{"formula": "K3HoSi2O7", "sg": "P63/mcm", "case": "at 300 K", "xc": "r2SCAN meta-GGA", "upper cut-off frequency enclosing 50% of the integrated spectral thermal conductivity κ(ω) [cm⁻¹]": 51, "upper cut-off frequency enclosing 90% of the integrated spectral thermal conductivity κ(ω) [cm⁻¹]": 232}
{"formula": "monoclinic BaUO2(PO4)F", "sg": "#14", "case": "at T = 300 K", "xc": "r2SCAN meta-GGA", "upper cut-off frequency enclosing 50% of the integrated spectral thermal conductivity κ(ω) [cm⁻¹]": 39, "upper cut-off frequency enclosing 90% of the integrated spectral thermal conductivity κ(ω) [cm⁻¹]": 301}
{"formula": "stibioclaudetite (SbAsO3)", "case": "at T = 300 K", "xc": "r2SCAN+rVV10", "upper cut-off frequency enclosing 50% of the integrated spectral thermal conductivity κ(ω) [cm⁻¹]": 46, "upper cut-off frequency enclosing 90% of the integrated spectral thermal conductivity κ(ω) [cm⁻¹]": 190}
{"formula": "orthorhombic BaYAgTe3", "sg": "#63", "case": "at T = 300 K", "xc": "r2SCAN+rVV10", "upper cut-off frequency enclosing 50% of the integrated spectral thermal conductivity κ(ω) [cm⁻¹]": 30, "upper cut-off frequency enclosing 90% of the integrated spectral thermal conductivity κ(ω) [cm⁻¹]": 91}
{"formula": "tetragonal BaAl2Te4", "sg": "#125", "case": "at T = 600 K", "xc": "r2SCAN+rVV10", "upper cut-off frequency enclosing 50% of the integrated spectral thermal conductivity κ(ω) [cm⁻¹]": 32, "upper cut-off frequency enclosing 90% of the integrated spectral thermal conductivity κ(ω) [cm⁻¹]": 289}
{"formula": "monoclinic Ca2Pt3O8", "sg": "#12", "case": "at T = 600 K", "xc": "r2SCAN meta-GGA", "upper cut-off frequency enclosing 50% of the integrated spectral thermal conductivity κ(ω) [cm⁻¹]": 63, "upper cut-off frequency enclosing 90% of the integrated spectral thermal conductivity κ(ω) [cm⁻¹]": 162}
{"formula": "orthorhombic In2AlN3", "sg": "#36", "case": "at T = 600 K", "xc": "r2SCAN meta-GGA", "upper cut-off frequency enclosing 50% of the integrated spectral thermal conductivity κ(ω) [cm⁻¹]": 63, "upper cut-off frequency enclosing 90% of the integrated spectral thermal conductivity κ(ω) [cm⁻¹]": 123}
{"formula": "AgAlGeO4", "sg": "I-4", "case": "at 300 K", "xc": "r2SCAN meta-GGA", "upper cut-off frequency enclosing 50% of the integrated spectral thermal conductivity κ(ω) [cm⁻¹]": 42, "upper cut-off frequency enclosing 90% of the integrated spectral thermal conductivity κ(ω) [cm⁻¹]": 265}
{"formula": "tetragonal Be2SnSiP4", "sg": "#82", "case": "at T = 300 K", "xc": "r2SCAN meta-GGA", "upper cut-off frequency enclosing 50% of the integrated spectral thermal conductivity κ(ω) [cm⁻¹]": 59, "upper cut-off frequency enclosing 90% of the integrated spectral thermal conductivity κ(ω) [cm⁻¹]": 172}
{"formula": "tetragonal CuGa2AsSe2", "sg": "#119", "case": "at T = 300 K", "xc": "r2SCAN meta-GGA", "upper cut-off frequency enclosing 50% of the integrated spectral thermal conductivity κ(ω) [cm⁻¹]": 38, "upper cut-off frequency enclosing 90% of the integrated spectral thermal conductivity κ(ω) [cm⁻¹]": 93}
{"formula": "rhombohedral SrAl2As2O7", "sg": "#155", "case": "at T = 300 K", "xc": "r2SCAN meta-GGA", "upper cut-off frequency enclosing 50% of the integrated spectral thermal conductivity κ(ω) [cm⁻¹]": 61, "upper cut-off frequency enclosing 90% of the integrated spectral thermal conductivity κ(ω) [cm⁻¹]": 157}
{"formula": "hexagonal BaAl(BO3)F2", "sg": "#176", "case": "at T = 300 K", "xc": "r2SCAN meta-GGA", "upper cut-off frequency enclosing 50% of the integrated spectral thermal conductivity κ(ω) [cm⁻¹]": 73, "upper cut-off frequency enclosing 90% of the integrated spectral thermal conductivity κ(ω) [cm⁻¹]": 367}
{"formula": "Cu2NiSiS4", "sg": "Fmm2", "case": "at 300 K", "xc": "r2SCAN meta-GGA", "upper cut-off frequency enclosing 50% of the integrated spectral thermal conductivity κ(ω) [cm⁻¹]": 44, "upper cut-off frequency enclosing 90% of the integrated spectral thermal conductivity κ(ω) [cm⁻¹]": 80}
{"formula": "tetragonal AgCuHgSiS4", "sg": "#82", "case": "at T = 300 K", "xc": "r2SCAN meta-GGA", "upper cut-off frequency enclosing 50% of the integrated spectral thermal conductivity κ(ω) [cm⁻¹]": 25, "upper cut-off frequency enclosing 90% of the integrated spectral thermal conductivity κ(ω) [cm⁻¹]": 92}
{"formula": "tetragonal Zn3CoFe8O16", "sg": "#115", "case": "at T = 300 K", "xc": "r2SCAN+U", "upper cut-off frequency enclosing 50% of the integrated spectral thermal conductivity κ(ω) [cm⁻¹]": 64, "upper cut-off frequency enclosing 90% of the integrated spectral thermal conductivity κ(ω) [cm⁻¹]": 122}
{"formula": "monoclinic CuPdF4", "sg": "#14", "case": "at T = 300 K", "xc": "r2SCAN+rVV10", "upper cut-off frequency enclosing 50% of the integrated spectral thermal conductivity κ(ω) [cm⁻¹]": 65, "upper cut-off frequency enclosing 90% of the integrated spectral thermal conductivity κ(ω) [cm⁻¹]": 227}
{"formula": "tetragonal BaHo2PdO5", "sg": "#127", "case": "at T = 600 K", "xc": "r2SCAN meta-GGA", "upper cut-off frequency enclosing 50% of the integrated spectral thermal conductivity κ(ω) [cm⁻¹]": 64, "upper cut-off frequency enclosing 90% of the integrated spectral thermal conductivity κ(ω) [cm⁻¹]": 384}
{"formula": "6H-BaTcO3", "sg": "P63/mmc", "case": "at 300 K", "xc": "r2SCAN meta-GGA", "upper cut-off frequency enclosing 50% of the integrated spectral thermal conductivity κ(ω) [cm⁻¹]": 59, "upper cut-off frequency enclosing 90% of the integrated spectral thermal conductivity κ(ω) [cm⁻¹]": 195}
{"formula": "hexagonal Ba2FeNbO6", "sg": "#194", "case": "at T = 300 K", "xc": "r2SCAN+U", "upper cut-off frequency enclosing 50% of the integrated spectral thermal conductivity κ(ω) [cm⁻¹]": 58, "upper cut-off frequency enclosing 90% of the integrated spectral thermal conductivity κ(ω) [cm⁻¹]": 202}
{"formula": "cubic antiperovskite Mg3SbN", "case": "at T = 600 K", "xc": "r2SCAN meta-GGA", "upper cut-off frequency enclosing 50% of the integrated spectral thermal conductivity κ(ω) [cm⁻¹]": 86, "upper cut-off frequency enclosing 90% of the integrated spectral thermal conductivity κ(ω) [cm⁻¹]": 286}
{"formula": "trigonal Gd2CF2", "sg": "#164", "case": "at T = 600 K", "xc": "r2SCAN meta-GGA", "upper cut-off frequency enclosing 50% of the integrated spectral thermal conductivity κ(ω) [cm⁻¹]": 67, "upper cut-off frequency enclosing 90% of the integrated spectral thermal conductivity κ(ω) [cm⁻¹]": 239}
{"formula": "α-V2O5", "sg": "#59", "case": "at T = 600 K", "xc": "r2SCAN+rVV10", "upper cut-off frequency enclosing 50% of the integrated spectral thermal conductivity κ(ω) [cm⁻¹]": 100, "upper cut-off frequency enclosing 90% of the integrated spectral thermal conductivity κ(ω) [cm⁻¹]": 607}
{"formula": "monoclinic ThTi2O6", "sg": "#15", "case": "at T = 300 K", "xc": "r2SCAN meta-GGA", "upper cut-off frequency enclosing 50% of the integrated spectral thermal conductivity κ(ω) [cm⁻¹]": 57, "upper cut-off frequency enclosing 90% of the integrated spectral thermal conductivity κ(ω) [cm⁻¹]": 231}
{"formula": "LuV2O6", "sg": "P-1", "case": "at 600 K", "xc": "r2SCAN+U", "upper cut-off frequency enclosing 50% of the integrated spectral thermal conductivity κ(ω) [cm⁻¹]": 56, "upper cut-off frequency enclosing 90% of the integrated spectral thermal conductivity κ(ω) [cm⁻¹]": 383}
{"formula": "orthorhombic AlOF", "sg": "#62", "case": "at T = 600 K", "xc": "r2SCAN meta-GGA", "upper cut-off frequency enclosing 50% of the integrated spectral thermal conductivity κ(ω) [cm⁻¹]": 102, "upper cut-off frequency enclosing 90% of the integrated spectral thermal conductivity κ(ω) [cm⁻¹]": 503}
{"formula": "Fe12O13", "sg": "P1", "case": "at 300 K", "xc": "r2SCAN+U", "upper cut-off frequency enclosing 50% of the integrated spectral thermal conductivity κ(ω) [cm⁻¹]": 69, "upper cut-off frequency enclosing 90% of the integrated spectral thermal conductivity κ(ω) [cm⁻¹]": 140}
{"formula": "rhombohedral Cs3Er2Br9", "sg": "#167", "case": "at T = 300 K", "xc": "r2SCAN+rVV10", "upper cut-off frequency enclosing 50% of the integrated spectral thermal conductivity κ(ω) [cm⁻¹]": 22, "upper cut-off frequency enclosing 90% of the integrated spectral thermal conductivity κ(ω) [cm⁻¹]": 90}
{"formula": "monoclinic Ir2Al9", "sg": "#14", "case": "at T = 300 K", "xc": "r2SCAN meta-GGA", "upper cut-off frequency enclosing 50% of the integrated spectral thermal conductivity κ(ω) [cm⁻¹]": 64, "upper cut-off frequency enclosing 90% of the integrated spectral thermal conductivity κ(ω) [cm⁻¹]": 119}
{"formula": "hexagonal YMnO3", "sg": "#185", "case": "at T = 600 K", "xc": "r2SCAN+U", "upper cut-off frequency enclosing 50% of the integrated spectral thermal conductivity κ(ω) [cm⁻¹]": 66, "upper cut-off frequency enclosing 90% of the integrated spectral thermal conductivity κ(ω) [cm⁻¹]": 178}
{"formula": "CuZnGaSe3", "sg": "Cm", "case": "at 300 K", "xc": "r2SCAN meta-GGA", "upper cut-off frequency enclosing 50% of the integrated spectral thermal conductivity κ(ω) [cm⁻¹]": 34, "upper cut-off frequency enclosing 90% of the integrated spectral thermal conductivity κ(ω) [cm⁻¹]": 80}
{"formula": "triclinic CsSnSe3", "sg": "#2", "case": "at T = 300 K", "xc": "r2SCAN+rVV10", "upper cut-off frequency enclosing 50% of the integrated spectral thermal conductivity κ(ω) [cm⁻¹]": 21, "upper cut-off frequency enclosing 90% of the integrated spectral thermal conductivity κ(ω) [cm⁻¹]": 99}
{"formula": "half-Heusler YPdBi", "sg": "F-43m", "case": "at 600 K", "xc": "r2SCAN meta-GGA", "upper cut-off frequency enclosing 50% of the integrated spectral thermal conductivity κ(ω) [cm⁻¹]": 49, "upper cut-off frequency enclosing 90% of the integrated spectral thermal conductivity κ(ω) [cm⁻¹]": 85}